First-principles data

amorphous Ge24As22S29Se25 was studied in r²SCAN with HSE06's shift (remark: a learned potential made the glass; this method failed a lab check: Tauc gap, between like materials), where its calculated E<sub>g</sub> (Tauc) equals 1.664 eV. Within r²SCAN+rVV10, amorphous Si31Ge20Te49 (remark: a learned potential made the glass) is found to have a specific heat capacity in the harmonic approximation at 100 K of 0.186 kJ/(kg K), a specific heat capacity in the harmonic approximation at 150 K of 0.224 kJ/(kg K), a specific heat capacity in the harmonic approximation at 200 K of 0.246 kJ/(kg K), a specific heat capacity in the harmonic approximation at 250 K of 0.259 kJ/(kg K), a specific heat capacity in the harmonic approximation at 300 K of 0.268 kJ/(kg K) and a specific heat capacity in the harmonic approximation at 400 K of 0.277 kJ/(kg K). Within r²SCAN+rVV10, non-crystalline Si<sub>0.69</sub>Ca<sub>0.31</sub>O<sub>0.759</sub>N<sub>0.621</sub> (remark: a learned potential made the glass) is found to have a material density of 2.89 g/cm³. Within r²SCAN+rVV10, amorphous Nb35Al7Te58 oxide (remark: a learned potential made the glass) is found to have a specific heat capacity in the harmonic approximation at 500 K of 0.489 kJ/(kg K) and a specific heat capacity in the harmonic approximation at 600 K of 0.505 kJ/(kg K). Within r²SCAN+rVV10, amorphous Sc2O3 (remark: a learned potential made the glass; this method failed its lab check; its conductivities tend to be low) is found to have a 100 K thermal conductivity by the Allen-Feldman (AF) method of 0.588 W/m·K, a 150 K thermal conductivity by the Allen-Feldman (AF) method of 0.883 W/m·K, a 200 K thermal conductivity by the Allen-Feldman (AF) method of 1.09 W/m·K, a 250 K thermal conductivity by the Allen-Feldman (AF) method of 1.23 W/m·K, a 400 K thermal conductivity by the Allen-Feldman (AF) method of 1.43 W/m·K and a 500 K thermal conductivity by the Allen-Feldman (AF) method of 1.49 W/m·K. Within r²SCAN+rVV10, amorphous Zn60Ge20W20 oxide (remark: a learned potential made the glass; this method failed its lab check; its conductivities tend to be low) is found to have an Allen-Feldman thermal conductivity at 300 K of 0.633 W/m·K and a thermal diffusivity at 300 K of 0.262 mm²/s. Within r2SCAN meta-GGA, a-Ni<sub>67</sub>Ir<sub>22</sub>Ta<sub>11</sub> (remark: a learned potential made the glass; some cells are partly ordered; this method failed its lab check) is found to have a combined electronic and vibrational thermal conductivity at 100 K of 2.84 W/m·K, a combined electronic and vibrational thermal conductivity at 150 K of 4.09 W/m·K, a combined electronic and vibrational thermal conductivity at 200 K of 5.28 W/m·K, a combined electronic and vibrational thermal conductivity at 250 K of 6.46 W/m·K, a combined electronic and vibrational thermal conductivity at 400 K of 9.95 W/m·K and a combined electronic and vibrational thermal conductivity at 500 K of 12.3 W/m·K. non-crystalline Ga<sub>17</sub>Te<sub>50</sub>S<sub>33</sub> was studied in r²SCAN+rVV10 (remark: a learned potential made the glass; the alloy has partly unmixed; its conductivities tend to be high), where its Cahill–Pohl κ<sub>min</sub> at 300 K equals 0.31 W/m·K, its high-temperature minimum thermal conductivity (Cahill model) equals 0.31 W/m·K, its longitudinal acoustic (LA) sound velocity v<sub>LA</sub> equals 2.57 km s⁻¹ and its transverse speed of sound equals 1.42 km s⁻¹. Interstitial C in amorphous Al2SiO5 (mean over sites) was studied in HSE06 hybrid DFT (remark: this method failed its lab check; a learned potential made the glass; HSE06 spreads holes too much in silica), where its (2+/1+) CTL above the VBM equals 3.20 eV, its (2+/1+) CTL below the CBM equals 2.53 eV, its (1+/0) CTL above the VBM equals 2.51 eV, its (1+/0) CTL below the CBM equals 3.23 eV, its (0/1-) CTL above the VBM equals 3.93 eV and its (0/1-) CTL below the CBM equals 1.81 eV. Within r²SCAN+rVV10, non-crystalline In<sub>5</sub>Se<sub>95</sub> (remark: a learned potential made the glass; this method failed its lab check; its conductivities tend to be low) is found to have an Allen-Feldman thermal conductivity at 300 K of 0.132 W/m·K and a thermal diffusivity at 300 K of 0.102 mm²/s. Within r²SCAN+rVV10, non-crystalline Si<sub>0.59</sub>Sr<sub>0.24</sub>La<sub>0.17</sub>O<sub>0.945</sub>N<sub>0.487</sub> (remark: a learned potential made the glass) is found to have a specific heat capacity in the harmonic approximation at 100 K of 0.205 kJ/(kg K), a specific heat capacity in the harmonic approximation at 150 K of 0.300 kJ/(kg K), a specific heat capacity in the harmonic approximation at 200 K of 0.377 kJ/(kg K), a specific heat capacity in the harmonic approximation at 250 K of 0.439 kJ/(kg K), a specific heat capacity in the harmonic approximation at 300 K of 0.489 kJ/(kg K) and a specific heat capacity in the harmonic approximation at 400 K of 0.562 kJ/(kg K). Within r²SCAN+rVV10, non-crystalline 65TiO<sub>2</sub>-35ZrO<sub>2</sub> (mol%) (remark: a learned potential made the glass; this method failed its lab check; its conductivities tend to be low) is found to have a 100 K thermal conductivity by the Allen-Feldman (AF) method of 0.505 W/m·K, a 150 K thermal conductivity by the Allen-Feldman (AF) method of 0.744 W/m·K, a 200 K thermal conductivity by the Allen-Feldman (AF) method of 0.919 W/m·K, a 250 K thermal conductivity by the Allen-Feldman (AF) method of 1.04 W/m·K, a 400 K thermal conductivity by the Allen-Feldman (AF) method of 1.24 W/m·K and a 500 K thermal conductivity by the Allen-Feldman (AF) method of 1.31 W/m·K. A substitutional Os impurity at the Zr site in non-crystalline Zr<sub>33.33</sub>O<sub>66.67</sub> (mean over sites) was studied in HSE06 hybrid DFT (remark: this method failed its lab check; a learned potential made the glass), where its (1-/2-) CTL above the VBM equals 3.79 eV and its (1-/2-) CTL below the CBM equals 1.41 eV. Al on Hf's site in amorphous HfO2 (mean over sites, Fermi level at the valence band's top, against fcc Al and hcp Hf) was studied in r2SCAN meta-GGA (remark: the same calculation in HSE06 failed its lab check; a learned potential made the glass), where its formation energy for q = 0 equals 3.94 eV and its formation energy for q = -1 equals 4.36 eV. amorphous La64Sr36 oxide was studied in r²SCAN+rVV10 (remark: a learned potential made the glass), where its mean Z*_La equals 3.88 e, its mean Z*_O equals -2.54 e and its mean Z*_Sr equals 2.43 e. Within r²SCAN+rVV10, non-crystalline Ag<sub>25</sub>Se<sub>75</sub> (remark: a learned potential made the glass) is found to have a material density of 5.72 g/cm³. Within r²SCAN with HSE06's shift, non-crystalline 78.8SiO<sub>2</sub>-10.3P<sub>2</sub>O<sub>5</sub>-7.9B<sub>2</sub>O<sub>3</sub>-3Y<sub>2</sub>O<sub>3</sub> (mol%) (remark: a learned potential made the glass) is found to have a calculated E<sub>g</sub> (Tauc) of 6.870 eV and a real part of the refractive index at 633 nm of 1.495. Within r²SCAN+rVV10, non-crystalline Al<sub>0.55</sub>Si<sub>0.45</sub>O<sub>0.827</sub>N<sub>0.599</sub> (remark: a learned potential made the glass) is found to have a specific heat capacity in the harmonic approximation at 100 K of 0.203 kJ/(kg K), a specific heat capacity in the harmonic approximation at 150 K of 0.367 kJ/(kg K), a specific heat capacity in the harmonic approximation at 200 K of 0.514 kJ/(kg K), a specific heat capacity in the harmonic approximation at 250 K of 0.639 kJ/(kg K), a specific heat capacity in the harmonic approximation at 300 K of 0.742 kJ/(kg K) and a specific heat capacity in the harmonic approximation at 400 K of 0.891 kJ/(kg K). A substitutional N impurity at the O site in non-crystalline W<sub>25</sub>O<sub>75</sub> (mean over sites) was studied in HSE06 hybrid DFT (remark: this method failed its lab check; a learned potential made the glass), where its effective U for charge state 0 equals -1.04 eV. non-crystalline 36.2In<sub>2</sub>O<sub>3</sub>-21.3Ga<sub>2</sub>O<sub>3</sub>-42.5ZnO (mol%) was studied in r²SCAN+rVV10 (remark: a learned potential made the glass), where its material density equals 6.19 g/cm³. non-crystalline 63.6Ta<sub>2</sub>O<sub>5</sub>-23.4Al<sub>2</sub>O<sub>3</sub>-13.1ZrO<sub>2</sub> (mol%) was studied in r²SCAN+rVV10 (remark: a learned potential made the glass), where its specific heat capacity in the harmonic approximation at 100 K equals 0.137 kJ/(kg K), its specific heat capacity in the harmonic approximation at 150 K equals 0.206 kJ/(kg K), its specific heat capacity in the harmonic approximation at 200 K equals 0.261 kJ/(kg K), its specific heat capacity in the harmonic approximation at 250 K equals 0.303 kJ/(kg K), its specific heat capacity in the harmonic approximation at 300 K equals 0.336 kJ/(kg K) and its specific heat capacity in the harmonic approximation at 400 K equals 0.379 kJ/(kg K). amorphous Hf63La37 oxide was studied in r²SCAN+rVV10 (remark: a learned potential made the glass; this method failed its lab check; its conductivities tend to be low), where its Allen-Feldman thermal conductivity at 300 K equals 0.782 W/m·K and its thermal diffusivity at 300 K equals 0.333 mm²/s. Within r²SCAN+rVV10, non-crystalline Zr<sub>0.47</sub>Al<sub>0.31</sub>Hf<sub>0.11</sub>Y<sub>0.11</sub>O<sub>1.486</sub>N<sub>0.203</sub> (remark: a learned potential made the glass; this method failed its lab check; its conductivities tend to be low) is found to have a 600 K thermal conductivity by the Allen-Feldman (AF) method of 1.18 W/m·K. Within r2SCAN meta-GGA, non-crystalline 67.9HfO<sub>2</sub>-23.5Ta<sub>2</sub>O<sub>5</sub>-8.6SiO<sub>2</sub> (mol%) (remark: a learned potential made the glass) is found to have a static dielectric constant of 16.989. Within r²SCAN with HSE06's shift, non-crystalline Sb<sub>47</sub>Te<sub>53</sub> (remark: a learned potential made the glass; this method failed a lab check: Tauc gap, between like materials) is found to have a calculated E<sub>g</sub> (Tauc) of 0.561 eV. non-crystalline Ge<sub>41</sub>As<sub>25</sub>Se<sub>34</sub> was studied in r²SCAN+rVV10 (remark: a learned potential made the glass), where its ε<sub>∞</sub> equals 13.1 and its static dielectric constant equals 20.1. Within r²SCAN+rVV10, non-crystalline 53HfO<sub>2</sub>-47MgO (mol%) (remark: a learned potential made the glass; this method failed its lab check; its conductivities tend to be low) is found to have a 600 K thermal conductivity by the Allen-Feldman (AF) method of 1.04 W/m·K. Within r²SCAN+rVV10, amorphous Hf67Sc28Al5 oxynitride with 50% N (remark: a learned potential made the glass) is found to have a mean Z*_Al of 2.95 e, a mean Z*_Hf of 4.74 e, a mean Z*_N of -3.29 e, a mean Z*_O of -2.67 e and a mean Z*_Sc of 3.76 e. non-crystalline 51.4HfO<sub>2</sub>-21.5La<sub>2</sub>O<sub>3</sub>-17.4Al<sub>2</sub>O<sub>3</sub>-9.7ZrO<sub>2</sub> (mol%) was studied in r²SCAN+rVV10 (remark: a learned potential made the glass), where its ε<sub>∞</sub> equals 3.90 and its static dielectric constant equals 19.0. non-crystalline Si<sub>56</sub>N<sub>44</sub> (mass density 2.440 g cm⁻³) was studied in r²SCAN+rVV10 (remark: a learned potential made the glass), where its E equals 165.732 GPa, its mean coordination number (MCN) equals 3.507, its mean bond length ⟨d⟩ equals 1.920 Å, its energy of formation equals -0.688 eV per atom and its p equals -6.245 GPa. non-crystalline 47.1Al<sub>2</sub>O<sub>3</sub>-52.9ZnO (mol%) was studied in r²SCAN with HSE06's shift (remark: a learned potential made the glass), where its real part of the refractive index at 633 nm equals 1.750. amorphous Si51B36Al13 oxide was studied in r²SCAN+rVV10 (remark: a learned potential made the glass; the cells have voids), where its specific heat capacity in the harmonic approximation at 100 K equals 0.284 kJ/(kg K), its specific heat capacity in the harmonic approximation at 150 K equals 0.438 kJ/(kg K), its specific heat capacity in the harmonic approximation at 200 K equals 0.571 kJ/(kg K), its specific heat capacity in the harmonic approximation at 250 K equals 0.686 kJ/(kg K), its specific heat capacity in the harmonic approximation at 300 K equals 0.784 kJ/(kg K) and its specific heat capacity in the harmonic approximation at 400 K equals 0.937 kJ/(kg K).